Computed values

* 4H-carborundum [P63mc, No. 186], Sc substitutional on Si, 4H polytype, charge 0, spin 1/2, on the quasi-cubic site of Si, about Cs symmetry, nucleus: C with 3 Si at 1.86 to 1.88 Å and 1 Sc at 2.16 Å, with the most spin: r²SCAN on HSE06 geometries net unpaired spin inside the atomic Voronoi polyhedron 0.468 electrons
* monoclinic hafnium(IV) oxide, Sn–S defect pair (Sn_Hf–S_O), charge +1, spin 1/2, on the O site with 3 Hf at a mean 2.08 Å, about C1 symmetry, nucleus: Hf with 6 O at 2.06 to 2.18 Å and 1 S at 2.48 Å, 2.48 Å from the atom with the most spin: PBEsol on HSE06 geometries (remark: this charge is never the stable one) net unpaired spin inside the atomic Voronoi polyhedron 0.001 electrons